Calculated properties

Q: What does PBEsol give for diffusion of the interstitial H along the Σ3 (112)[1-10] symmetric tilt grain boundary in rock-salt TiN (remark: not checked against measurements)?
A: The segregation energy from the same defect in bulk TiN (negative if bound) is -2.61 eV.